{"compound": "rhombohedral Al3 Ga5 N8", "space_group": "R3m, rhombohedral", "system": "O(N) (site 3 of 8), 4.17% O", "method": "r²SCAN+rVV10", "remark": "doubtful", "total spin moment ms of the cell [Bohr magnetons]": 0.104, "largest local magnetic moment (spin contribution) [Bohr magnetons]": 0.002}
{"compound": "orthorhombic Ge1 Hg1 Se1 (100) surface", "space_group": "Pmn2_1, orthorhombic", "system": "7.8 Å film", "method": "HISS", "calculated direct gap Eg,dir [eV]": 0.971}
{"compound": "orthorhombic In1 N1 Sc2 (001) surface", "space_group": "Cmcm, orthorhombic", "system": "6.7 Å film", "method": "hybrid DFT (HSE06)", "density of states N(E) averaged over approximately EF ± 0.2 eV [states/eV per atom]": 0.384}
{"compound": "cubic Al2 C1 Mo3", "space_group": "P4_132, cubic", "system": "P(C), 1 in 4", "method": "DFT (PBEsol)", "ΔE_sub [eV]": -0.13}